Formula	Symmetry	Method	Result
Zn3V9O16	C2	hybrid DFT (HSE06)	calculated least direct gap 1.58 eV
Na2HgI4	Fd-3m	hybrid DFT (HSE06)	calculated least direct gap 2.24 eV; calculated band gap with spin-orbit coupling 1.91 eV; calculated least direct gap with spin-orbit coupling 1.91 eV
C12H16O2	P-1	hybrid DFT (HSE06)	calculated least direct gap 4.93 eV; calculated band gap with spin-orbit coupling 4.86 eV
C8H8ClNO6	P-1	r2SCAN+rVV10	calculated least direct gap 3.00 eV
Li3CuHf2Se6	C2/m	hybrid DFT (HSE06)	calculated least direct gap 1.33 eV; calculated band gap with spin-orbit coupling 1.33 eV; calculated least direct gap with spin-orbit coupling 1.33 eV
ZnMn3O(PO4)3	P21/m	hybrid DFT (HSE06)	calculated least direct gap 2.54 eV
SrCaZnSn	F-43m	hybrid DFT (HSE06)	calculated least direct gap 0.35 eV; calculated band gap with spin-orbit coupling 0.19 eV; calculated least direct gap with spin-orbit coupling 0.30 eV
Al2Se2S	I41md	hybrid DFT (HSE06)	calculated least direct gap 3.50 eV; calculated band gap with spin-orbit coupling 3.46 eV
Rb3Tl3CaCl8	R-3m	hybrid DFT (HSE06)	calculated least direct gap 5.02 eV; calculated band gap with spin-orbit coupling 4.61 eV; calculated least direct gap with spin-orbit coupling 4.83 eV
Ag3SBr (silver sulfide bromide)	Cmcm	DFT (r2SCAN)	calculated least direct gap 0.75 eV
RhAsO4	Cmmm	hybrid DFT (HSE06)	calculated least direct gap 0.73 eV; calculated band gap with spin-orbit coupling 0.86 eV; calculated least direct gap with spin-orbit coupling 0.86 eV
VOF2 (vanadyl difluoride)	P1	hybrid DFT (HSE06)	calculated least direct gap 2.43 eV
marcasite-type nickel diselenide	-	hybrid DFT (HSE06)	calculated least direct gap 1.71 eV
CuCoAlO4	P4122	hybrid DFT (HSE06)	calculated least direct gap 1.77 eV
LiGeCl3	R3m	hybrid DFT (HSE06)	calculated least direct gap 5.33 eV; calculated band gap with spin-orbit coupling 5.24 eV
NbVO5	P4/nmm	hybrid DFT (HSE06)	calculated least direct gap 3.08 eV; calculated band gap with spin-orbit coupling 3.08 eV
CsRb3S2	P-4m2	hybrid DFT (HSE06)	calculated least direct gap 2.94 eV; calculated band gap with spin-orbit coupling 2.84 eV
Rb3Ac2PuSe6	C2/m	hybrid DFT (HSE06)	calculated least direct gap 2.94 eV
Na2LiVO4	Pmn21	hybrid DFT (HSE06)	calculated least direct gap 5.73 eV; calculated band gap with spin-orbit coupling 5.66 eV
Ba2MnScS5	Cmc21	r2SCAN+rVV10	calculated least direct gap 0.38 eV
Rb3CuO3	P-1	DFT (r2SCAN)	calculated least direct gap 1.47 eV
BaYCuFeO5	P4mm	hybrid DFT (HSE06)	calculated least direct gap 3.32 eV
Ca5P8	C2/m	GW (G0W0@r2SCAN)	calculated least direct gap 2.21 eV; quasiparticle weight at valence top 0.75; quasiparticle weight at conduction bottom 0.78
CaAcPH2	Cmcm	hybrid DFT (HSE06)	calculated least direct gap 1.46 eV; calculated band gap with spin-orbit coupling 1.30 eV; calculated least direct gap with spin-orbit coupling 1.46 eV
HfRuI6	P-31m	hybrid DFT (HSE06)	calculated least direct gap 2.53 eV; calculated band gap with spin-orbit coupling 2.21 eV; calculated least direct gap with spin-orbit coupling 2.40 eV
Rb3LaTe2O9	P63/mmc	DFT (r2SCAN)	calculated least direct gap 3.60 eV; calculated band gap with spin-orbit coupling 3.61 eV
Sr3Lu(BO3)3	R-3	hybrid DFT (HSE06)	calculated least direct gap 6.61 eV; calculated band gap with spin-orbit coupling 6.54 eV
MnScAlS4	Imma	hybrid DFT (HSE06)	calculated least direct gap 1.28 eV
SrMgZnF6	P-31c	hybrid DFT (HSE06)	calculated least direct gap 7.86 eV; calculated band gap with spin-orbit coupling 7.85 eV
K2BaNpS4	P2/m	hybrid DFT (HSE06)	calculated least direct gap 2.50 eV
CuAuIn2S4	Fmm2	hybrid DFT (HSE06)	calculated least direct gap 1.75 eV; calculated band gap with spin-orbit coupling 1.76 eV; calculated least direct gap with spin-orbit coupling 1.76 eV
Mg3BN3 (magnesium boron nitride)	P63/m	hybrid DFT (HSE06)	calculated least direct gap 3.77 eV; calculated band gap with spin-orbit coupling 3.20 eV